Calculated properties

crystal & case & theory & remark & result \\
\hline
amorphous MoO$_3$ with 4.1 × 10¹⁴ OH/cm² (model of Mo native oxide) & H2O adsorbed on a full inhibitor layer of butylphosphonic acid (bound by BuPO3H2 + OH* → PC4H10O3* + H2O; 3.4 per nm²), 1.46 nm² of surface per supercell & transition-state theory on ωB97M-V//r2SCAN+rVV10 & r2SCAN+rVV10 missed its lab check on layers' densities and losses; one patch of a glass that a learned potential made & k$_B$ T² d ln k$_{des}$/dT for molecular desorption at 250 °C 0.34 eV; log10[k$_{des}$,mol (s⁻¹)] at 150 °C 11.3; log10[k$_{des}$,mol (s⁻¹)] at 250 °C 12.1; log10[k$_{des}$,mol (s⁻¹)] at 350 °C 12.6; log10[k$_{des}$,mol (s⁻¹)] at 450 °C 13.0 \\
amorphous HfO$_2$ with 6.7×10¹⁴ OH/cm² & reaction O-H* + HfCl4 → O-HfCl3* + HCl at a full inhibitor layer of pinacolborane (bound by HBpin + H* → BC6H12O2* + H2; 3.3 per nm²), 1.19 nm² of surface per supercell & ωB97M-V//r2SCAN+rVV10 & not checked against measurements; from a constrained structure, not a true saddle; one patch of a glass that a learned potential made; the true top may be higher & transition-state energy relative to the separated reactants 1.20 eV; transition-state energy relative to the adsorbed state 1.70 eV; shift of the transition-state energy by the inhibitor, inhibited less uninhibited surface, each at its best site 2.81 eV \\
amorphous SiO$_2$ with 4.1×10¹⁴ OH/cm² & reaction O-[C3H9Si]* + Al(iBu)3 → O-Al(iBu)2* + [C3H9Si]iBu (Al(iBu)3 = triisobutylaluminium) at a full inhibitor layer of (dimethylamino)trimethylsilane (bound by SiMe3(NMe2) + H* → SiC3H9* + C2H7N; 2.8 per nm²), less one molecule per cell,, 1.45 nm² supercell, gas pressure 10 Pa & transition-state theory on rev-vdW-DF2//r2SCAN+rVV10 & not checked against measurements; one patch of a glass that a learned potential made; the slab has a lower form; with estimated vibrations & lg(k/s⁻¹) for the reaction starting from the adsorbed state, 250 °C -10.8 \\
bare (100) face of TiN & reaction Mo(CO)6 → Mo(CO)5* + CO* at a full inhibitor layer of methanethiol (bound by MeSH → CH3S* + ½ H2; 6.2 per nm²), less one molecule per cell,, 1.78 nm² of surface per supercell & r2SCAN+rVV10 & - & interatomic distance between the reacting molybdenum and carbon atoms at the transition state 2.63 Å; interatomic distance between the reacting molybdenum and titanium atoms at the transition state 4.79 Å; interatomic distance between the reacting carbon and titanium atoms at the transition state 2.72 Å \\
bare Mo(110) versus α-cristobalite SiO2(101) with 4.9 single silanols per nm² & initial uptake of MoCl5 with no inhibitor, 10 Pa precursor partial pressure & transition-state theory on rev-vdW-DF2//r2SCAN+rVV10 (no better than guessing on published processes) & this method missed its lab check on sticking probabilities; first steps on ideal surfaces, not a film's selectivity; this approach missed its lab check on selectivity; uptake on Mo(110) may be too high; uptake on hydroxylated cristobalite may be too low & log10 relative uptake rate of Mo(110) with respect to the hydroxylated cristobalite surface at 250 °C 3.7; log10 relative uptake rate of Mo(110) with respect to the hydroxylated cristobalite surface at 400 °C 4.2; log10 relative uptake rate of Mo(110) with respect to the hydroxylated cristobalite surface at 550 °C 4.5 \\
Si-OH/Ge-H-terminated Si$_{0.5}$Ge$_{0.5}$(100), every dimer having OH on its Si and H on its Ge, on alternate sides of the row & reaction O-H* + RuO4 → O-RuO3(OH)*, 1.22 nm² of surface per supercell & r2SCAN+rVV10 & not checked against measurements; one random arrangement of the alloy & reaction energy from the separated reactants to the adsorbed products -0.77 eV \\
bare W(110) & reaction Hf(NMe2)4 → C8H23HfN4* + H* (by C-H scission; Hf(NMe2)4 = tetrakis(dimethylamido)hafnium) at a full inhibitor layer of (tert-butyl)(dimethylamino)dimethylsilane (bound by SiMe2(tBu)(NMe2) → SiC8H20N* + ½ H2; 2.0 per nm²), less one molecule per cell,, 1.48 nm² cell & rev-vdW-DF2//r2SCAN+rVV10 & not checked against measurements & reaction energy from the separated reactants to the adsorbed products -2.04 eV \\
bare Mo(110) surface & AlCl3 adsorbed on a full inhibitor layer of (dimethylamino)trimethylsilane (bound by SiMe3(NMe2) → SiC5H14N* + ½ H2; 2.0 per nm²), less one molecule per cell,, 1.54 nm² supercell, gas pressure 10 Pa & transition-state theory on optB88-vdW//r2SCAN+rVV10 & not checked against measurements; with estimated vibrations & log10 θ$_{eq}$ of the intact molecule at 250 °C, neglecting reactions 0.0 \\
amorphous Si3N4 with 4.3 NH2 and 4.3 NH per nm² & reaction [C6H5O]* + HfCl4 → Cl* + [C6H5O]HfCl3 at a full inhibitor layer of phenol (bound by phenol → C6H5O* + H*; 1.7 per nm²), 1.16 nm² cell, gas at 10 Pa & transition-state theory on rev-vdW-DF2//r2SCAN+rVV10 & not checked against measurements; its edge-sharing tetrahedra may be unusually reactive; one patch of a glass that a learned potential made; the slab has a lower form; with estimated vibrations & lg(r$_{net}$ / s⁻¹) per site, competing pathways excluded, T = 150 °C -10.5; lg(r$_{net}$ / s⁻¹) per site, competing pathways excluded, T = 250 °C -6.0; lg(r$_{net}$ / s⁻¹) per site, competing pathways excluded, T = 350 °C -3.9 \\
amorphous TiO2 with 4.1 OH per nm² & TiCl4 adsorbed on a full inhibitor layer of (dimethylamino)trimethylsilane (bound by SiMe3(NMe2) + H* → SiC3H9* + C2H7N; 3.4 per nm²), less one molecule per cell,, 1.46 nm² cell, gas at 10 Pa & transition-state theory on r2SCAN+rVV10 & not checked against measurements; it binds more strongly between the inhibitors; one patch of a glass that a learned potential made; rates may be too high at low temperature; with estimated vibrations & log10 θ$_{eq}$ of the intact molecule at 250 °C, neglecting reactions -3.2 \\
bare Co(0001) surface & reaction Hf(OiPr)4 → Hf(OiPr)3* + OiPr* (Hf(OiPr)4 = tetraisopropoxohafnium), 1.47 nm² supercell, gas pressure 10 Pa & transition-state theory on r2SCAN+rVV10 & this method missed its lab check on sticking probabilities & log10 of the pre-exponential factor for the reaction from the adsorbed state in s⁻¹ at 250 °C 13.3; lg(k/s⁻¹) for the reaction starting from the adsorbed state, 250 °C 9.4 \\
bare Ru(0001) & reaction Hf(NMe2)4 → C8H23HfN4* + H* (by C-H scission; Hf(NMe2)4 = tetrakis(dimethylamido)hafnium) at a full inhibitor layer of 1-octanethiol (bound by OctSH → C8H17S* + ½ H2; 5.7 per nm²), 1.57 nm² cell, gas at 10 Pa & transition-state theory on rev-vdW-DF2//r2SCAN+rVV10 & not checked against measurements; a structure isn't fully relaxed; from a constrained structure, not a true saddle; the inhibitors move aside, over an unknown barrier; with estimated vibrations & Arrhenius activation energy of the reaction from the adsorbed state at 250 °C 6.18 eV; lg(k/s⁻¹) for the reaction starting from the adsorbed state, 250 °C -50.9; log10 of the reactive sticking coefficient at 250 °C -66.9 \\
SiC (4H polytype, (0001) surface, one OH bound to each top Si) & reaction O-H* + Hf(MeCp)2Me(OMe) → O-Hf(MeCp)2(OMe)* + CH4 (Hf(MeCp)2Me(OMe) = methoxo(methyl)bis(methylcyclopentadienyl)hafnium), 0.98 nm² supercell, gas pressure 10 Pa & transition-state theory on ωB97M-V//r2SCAN+rVV10 & r2SCAN+rVV10 missed its lab check on sticking probabilities; on the hexagonally stacked one of this polytype's two terraces; the saddle may be that of another motion & lg(r$_{net}$ / s⁻¹) per site, competing pathways excluded, T = 150 °C -10.5; lg(r$_{net}$ / s⁻¹) per site, competing pathways excluded, T = 250 °C -9.3; lg(r$_{net}$ / s⁻¹) per site, competing pathways excluded, T = 350 °C -8.5; lg(r$_{net}$ / s⁻¹) per site, competing pathways excluded, T = 450 °C -7.9 \\
bare Cu(111) surface & reaction Ru(tmm)(CO)3 → Ru(tmm)(CO)2* + CO* (Ru(tmm)(CO)3 = tricarbonyl(trimethylenemethane)ruthenium) at a full inhibitor layer of butyltrihydroxysilane (bound by Si(nBu)(OH)3 → SiC4H11O3* + ½ H2; 5.4 per nm²), less one molecule per cell,, 1.48 nm² supercell, gas pressure 10 Pa & transition-state theory on r2SCAN+rVV10 & not checked against measurements; a lower path may exist; a surface atom is drawn up, over an unknown barrier; from a constrained structure, not a true saddle; the inhibitors move aside, over an unknown barrier; the reference layer relaxed to a lower form; with estimated vibrations & log10 of the pre-exponential factor for the reaction from the adsorbed state in s⁻¹ at 250 °C 12.6; lg(k/s⁻¹) for the reaction starting from the adsorbed state, 250 °C -27.9 \\
bare TiSi$_2$(001) in the C54 phase & reaction Hf(NMe2)4 → C8H23HfN4* + H* (by C-H scission; Hf(NMe2)4 = tetrakis(dimethylamido)hafnium) at a full inhibitor layer of acetic acid (bound by AcOH → C2H3O2* + H*; 3.2 per nm²), less one molecule per cell,, 1.57 nm² supercell, gas pressure 10 Pa & transition-state theory on r2SCAN+rVV10 & not checked against measurements; assumes that the H is carried off; the slab has a lower form; with estimated vibrations & lg(r$_{net}$ / s⁻¹) per site, competing pathways excluded, T = 150 °C -5.9; lg(r$_{net}$ / s⁻¹) per site, competing pathways excluded, T = 250 °C -2.3; lg(r$_{net}$ / s⁻¹) per site, competing pathways excluded, T = 350 °C -1.6 \\
hydroxylated wurtzite ZnO(0001), with 5.6 bridging OH per nm² & reaction HfCl4 → HfCl3* + Cl* at a full inhibitor layer of aniline (bound by aniline + OH* → C6H6N* + H2O; 4.9 per nm²), less one molecule per cell,, 1.44 nm² cell & HSE06-D3(BJ)//r2SCAN+rVV10 & not checked against measurements; a product has no bond to the surface, and might desorb; a surface atom is drawn up, over an unknown barrier; other bonds change too; the polar slab has an unscreened field & reaction energy from the separated reactants to the adsorbed products -1.56 eV \\
amorphous Al$_2$O$_3$ with 7.2×10¹⁴ OH/cm² & reaction O-[C3H9Si]* + MoO2(acac)2 → O-MoO(acac)2(O[C3H9Si])* (MoO2(acac)2 = bis(acetylacetonato)dioxomolybdenum) at a full inhibitor layer of (dimethylamino)trimethylsilane (bound by SiMe3(NMe2) + H* → SiC3H9* + C2H7N; 2.7 per nm²), less one molecule per cell,, 1.11 nm² of surface per supercell & r2SCAN+rVV10 & not checked against measurements; an unconfirmed saddle; crowded by its periodic images; one patch of a glass that a learned potential made; the slab has a lower form & transition-state energy relative to the adsorbed state 2.53 eV \\
bare Ru(0001) versus amorphous TiO2 with 4.1 OH per nm² & initial uptake of tris(acetylacetonato)ruthenium with no inhibitor, precursor at 10 Pa & transition-state theory on r2SCAN+rVV10 (no better than guessing on published processes) & this method missed its lab check on sticking probabilities; first steps on ideal surfaces, not a film's selectivity; one patch of a glass that a learned potential made; the limits are for a further step that takes 1 s or no time; this approach missed its lab check on selectivity; uptake on Ru(0001) may be too high; uptake on TiO2 may be too high & lower limit of log10 of the uptake-rate ratio Ru(0001)/TiO$_2$ at 150 °C 0.0; upper bound on log10 of the uptake-rate ratio, Ru(0001) to TiO$_2$, at 150 °C 5.2 \\
hydroxylated monoclinic ZrO2(-111), with 4.5 bridging OH per nm², carrying the product of Ru(dmbd)(CO)3 → Ru(dmbd)(CO)2* + CO & reaction Ru(dmbd)(CO)2* + H2 → Ru(dmbd)(CO)(H2)* + CO, 1.33 nm² of surface per supercell & optB88-vdW//r2SCAN+rVV10 & not checked against measurements & transition-state energy relative to the adsorbed state 1.73 eV; transition-state energy relative to the separated reactants 1.53 eV; reaction energy from the separated reactants to the adsorbed products 1.27 eV; overall energy change of reaction from isolated reactants to isolated products 1.41 eV; desorption energy of the gaseous by-product 0.14 eV \\
Co native oxide surface model: wurtzite CoO(0001), 5.7 OH/nm², all bridging & reaction O-[C6H11]* + Hf(NMe2)4 → O-Hf(NMe2)3* + [C6H11]NMe2* (Hf(NMe2)4 = tetrakis(dimethylamido)hafnium) at a full inhibitor layer of 3-hexyne (bound by hexyne + H* → C6H11*; 2.8 per nm²), 1.40 nm² of surface per supercell & HSE06-D3(BJ)//r2SCAN+rVV10 & not checked against measurements; from a constrained structure, not a true saddle; other bonds change too & transition-state energy relative to the separated reactants 3.52 eV; transition-state energy relative to the adsorbed state 4.13 eV \\
W-terminated WC(0001), bare & tricarbonyl(trimethylenemethane)ruthenium adsorbed on a full inhibitor layer of aniline (bound by aniline → C6H6N* + ½ H2; 3.4 per nm²), less one molecule per cell,, 0.88 nm² supercell, gas pressure 10 Pa & transition-state theory on rev-vdW-DF2//r2SCAN+rVV10 & not checked against measurements; the layer has a lower form; with estimated vibrations & log10 θ$_{eq}$ of the intact molecule at 250 °C, neglecting reactions 0.0 \\
Si(100)-(2×1) surface with one NH$_2$ and one H per dimer and all NH$_2$ groups aligned on one side of the row & reaction Si-H* + HfCp(NMe2)3 → Si-Hf(C5H5)(NMe2)2* + HNMe2 (HfCp(NMe2)3 = (cyclopentadienyl)tris(dimethylamido)hafnium), 1.18 nm² supercell, gas pressure 10 Pa & transition-state theory on r2SCAN+rVV10 & this method missed its lab check on sticking probabilities; a lower path may exist; with estimated vibrations & log10 of the pre-exponential factor for the reaction from the adsorbed state in s⁻¹ at 250 °C 10.4; lg(k/s⁻¹) for the reaction starting from the adsorbed state, 250 °C 2.8 \\